{"formula": "YNiIn", "sg": "P-62m, no. 189", "xc": "PBEsol", "energy of formation [eV per atom]": -0.6}
{"formula": "Pb2TaO4", "sg": "I4/mmm, no. 139", "xc": "rSCAN", "remark": "doubtful: it includes the strain energy of another functional's geometry", "energy of formation [eV per atom]": -1.9}
{"formula": "ZnSiO3", "sg": "R-3c", "xc": "RPA@r²SCAN", "energy of formation [eV per atom]": -2.4, "experimental value": "ZnSiO3 (phase not stated): formation enthalpy = -306.95 kcal/mol, or -2.6621 eV/atom (298 K)"}
{"formula": "Ca2AgSbS4", "sg": "Imma, no. 74", "case": "Imma order with 46% unlike pairs", "xc": "MACE-MPA-0 (machine-learned potential)", "energy of formation [eV per atom]": -1.1}
{"formula": "VHf3S4Te4", "sg": "P3m1, no. 156", "xc": "LDA", "remark": "doubtful: it includes the strain energy of another functional's geometry", "energy of formation [eV per atom]": -1.1}
{"formula": "Sr2Al2Se5", "sg": "Ima2, no. 46", "xc": "mBEEF", "remark": "doubtful: it includes the strain energy of another functional's geometry", "energy of formation [eV per atom]": -1.5}
{"formula": "Co3SiGe2", "sg": "P-3m1, no. 164", "xc": "MS1", "remark": "doubtful: it includes the strain energy of another functional's geometry", "energy of formation [eV per atom]": -0.2}
{"formula": "Al2B2N3P", "sg": "R3m, no. 160", "xc": "rev-vdW-DF2", "energy of formation [eV per atom]": -0.7}
{"formula": "Hf3CdC2", "sg": "P6_3/mmc, no. 194", "xc": "PET-MAD-S 1.6 (machine-learned potential)", "energy of formation [eV per atom]": -0.8}
{"formula": "W2SSe3", "sg": "Pmm2", "xc": "SOGGA", "remark": "doubtful: it includes the strain energy of another functional's geometry", "energy of formation [eV per atom]": -0.6}
{"formula": "SrCoCu4", "sg": "P-6m2", "xc": "r2SCAN", "energy of formation [eV per atom]": 0.1}
{"formula": "ZnNi3S4", "sg": "P-43m", "xc": "SOGGA", "energy of formation [eV per atom]": -0.3}
{"formula": "Mn3Fe2IrSi6", "sg": "C2/m, no. 12", "xc": "AM05", "remark": "doubtful: it includes the strain energy of another functional's geometry", "energy of formation [eV per atom]": -0.6}
{"formula": "Be3Zn2CdSe3Te3", "sg": "Cm, no. 8", "xc": "r2SCAN", "energy of formation [eV per atom]": -0.5}
{"formula": "Cd2Be4Se3S3", "sg": "P1", "xc": "PBEsol", "energy of formation [eV per atom]": -0.8}
{"formula": "ZrTaSnSe6", "sg": "Cm, no. 8", "xc": "HSE06", "remark": "doubtful: it includes the strain energy of another functional's geometry", "energy of formation [eV per atom]": -0.9}